According to rev-vdW-DF2, laurionite (ClHOPb) (applied [001]–[010] shear of +4.5%) has a hole effective mass (harmonic mean over directions) of 1.535 m₀, a ΔE vs. the undeformed cell of 0.692 meV atom⁻¹ and a σ$_{shear}$ of 0.289 GPa. At the DFT-PBEsol level, MoPb$_2$ (P6$_4$22, #181) ([1-100] axis strained uniaxially by -1.5%) shows an average transverse strain of 0.442 %. According to PBE+D3(BJ), NbSe$_5$Te$_3$W$_3$ (Cm, #8) has a distance from tellurium to the closest atom in its first coordination shell of 2.712 angstrom and a distance from Te to its farthest first-shell neighbor of 2.722 angstrom. According to DFT-PBEsol, B$_2$NbTa (Amm2, #38) (applied [001]–[100] shear of +1.5%) has a density of states N(E) averaged over approximately E$_F$ ± 0.2 eV of 0.222 states/eV per atom, a Fermi-surface average of v$_F$ of 6.087 10⁵ m/s, a ΔE vs. the undeformed cell of 1.645 meV atom⁻¹ and a σ$_{shear}$ of 3.158 GPa.